Calculations on a C atom (in C2H5; bonded to 3 H and C) of reacted AlEt3 (split into C4H11AlO (with OH from the slab, with no bond to the surface) and C2H5 (on Si)) on Si0.5Ge0.5(100) passivated with OH on the Si end and H on the Ge end of every dimer, switching sides from one dimer to the next in the row (adsorption density 0.82 nm⁻²) with PBEsol ΔSCF on r²SCAN+rVV10 geometries (remark: not checked against measurements; one random arrangement of the alloy; other products may be lower) yield a C 1s CLS (zero at C attached to 3 H and C in gas-phase AlEt3) of -1.28 eV.
Calculations on a pair made of magnesium substituting for aluminum and zirconium substituting for aluminum in alpha-Al2O3 (ground-state configuration in each charge state) with DD-r²SCAN (remark: not checked against measurements) yield a trap level Et − Ev (0/-) of 7.65 eV, a ∂(ε(0/-1) − E_VBM)/∂P of 15 meV/GPa and a ∂(E_CBM − ε(0/-1))/∂P of 35 meV/GPa.